[PBEsol+D3] Mg2TlAl (F-43m), on the lattice of Mg2TlIn: density of states within about 0.2 eV of the Fermi level = 0.427 states/eV per atom
[GFN1-xTB (tight binding)] PbSi4C3Ge2 (R3m, no. 160), 2 GPa: density of states within about 0.2 eV of the Fermi level = 0.159 states/eV per atom
[DFT (PBE)] Ni4AgCuSn2 (R-3m, no. 166), +1.6% biaxial strain parallel to (0001): density of states within about 0.2 eV of the Fermi level = 0.577 states/eV per atom, energy relative to the unstrained cell = 5.737 meV/atom, mean in-plane stress, positive in tension = 4.019 GPa
[PW91] NbVSe2Te2 (P-6m2, no. 187), 3 GPa: density of states within about 0.2 eV of the Fermi level = 1.109 states/eV per atom, spin polarisation near the Fermi level = -16.12 %, largest spin moment on one atom = 0.612 μB
[DFT (r2SCAN)] Ta3VC2N2 (P3m1): density of states within about 0.2 eV of the Fermi level = 0.562 states/eV per atom
[DFT (PBE)] PdRu3Si4 (Amm2, no. 38), fixed PdNi3Si4 cell: density of states within about 0.2 eV of the Fermi level = 0.650 states/eV per atom
[DFT (PBEsol)] Ti3NiSi4 (Pm, no. 6): density of states within about 0.2 eV of the Fermi level = 0.489 states/eV per atom
[WC] PdAuSn8 (C222, no. 21), +1.5% biaxial strain in (001), no Poisson relaxation (remark: doubtful): density of states within about 0.2 eV of the Fermi level = 0.423 states/eV per atom
[DFT (PBE)] Sn2NS (P4/mmm, no. 123): density of states within about 0.2 eV of the Fermi level = 0.627 states/eV per atom
[DFT (PBEsol)] Nb6PtPd (P4/mmm), +1% biaxial strain in the (110) plane: density of states within about 0.2 eV of the Fermi level = 1.040 states/eV per atom
[DFT (PBE)] A15 Nb3Ge: density of states within about 0.2 eV of the Fermi level = 1.423 states/eV per atom
[DFT (PBE)] TaMoO4 (Cmmm) (remark: doubtful): density of states within about 0.2 eV of the Fermi level = 0.924 states/eV per atom, largest spin moment on one atom = 0.000 μB, spin polarisation near the Fermi level = 64.97 %
[DFT (r2SCAN)] Pd5IrGeSi2 (Amm2, no. 38), -1.5% biaxial strain parallel to (010): density of states within about 0.2 eV of the Fermi level = 0.344 states/eV per atom, energy relative to the unstrained cell = 2.272 meV/atom, mean in-plane stress, positive in tension = -1.431 GPa
[DFT (PBE)] WCrB8 (C2/m), -1.5% biaxial strain in the (100) plane: density of states within about 0.2 eV of the Fermi level = 0.108 states/eV per atom, energy relative to the unstrained cell = 7.602 meV/atom, mean in-plane stress, positive in tension = -9.919 GPa
[DFT (PBE)] Hf2Ti2NbN5 (Cm, no. 8), under uniaxial strain of +2% in the [001] direction: density of states within about 0.2 eV of the Fermi level = 0.319 states/eV per atom
[DFT (r2SCAN)] FePtPdNi (Pmmm, no. 47), under uniaxial strain of +2% in the [001] direction: density of states within about 0.2 eV of the Fermi level = 0.633 states/eV per atom, mean Fermi velocity = 3.726 10⁵ m/s, spin polarisation near the Fermi level = -60.38 %, largest spin moment on one atom = 3.457 μB